{"compound": "Ba3HfF10", "space_group": "Pmmm", "method": "PBE", "density [g/cm³]": 5.791, "mean distance to the nearest neighbour [Å]": 2.396, "lattice constant a [Å]": 3.969, "lattice constant b [Å]": 7.093, "lattice constant c [Å]": 7.951, "mean distance from the Ba site to its first shell of neighbours [Å]": 2.855}
{"compound": "Al₂SeS", "space_group": "P3̄m1, no. 164", "method": "PBE+D3(BJ)", "shear modulus (Hill average) [GPa]": 19.59, "Young's modulus (Hill average) [GPa]": 48.96, "elastic constant C11 [GPa]": 101.4, "elastic constant C12 [GPa]": 26.94, "elastic constant C13 [GPa]": 9.76}
{"compound": "MnVAs₂", "space_group": "P3̄m1, no. 164", "method": "PET-OMat-S (machine-learned potential)", "shear modulus (Hill average) [GPa]": 56.63, "Young's modulus (Hill average) [GPa]": 143.6, "elastic constant C11 [GPa]": 132.6, "elastic constant C12 [GPa]": 61.08, "elastic constant C13 [GPa]": 102.5, "elastic constant C33 [GPa]": 191.0}
{"compound": "Sc₃TlC", "space_group": "Pm3̄m, no. 221", "method": "PET-OMat-S (machine-learned potential)", "energy of formation [eV/atom]": -0.65}